DFT results

With r²SCAN, we obtain for lead diffusing through bulk rhodium (remark: this method missed its lab check) a total activation energy for diffusion of 3.24 eV.

Calculations on hafnium diffusing through bulk iridium with r²SCAN (remark: this method missed its lab check) yield a total activation energy for diffusion of 4.18 eV.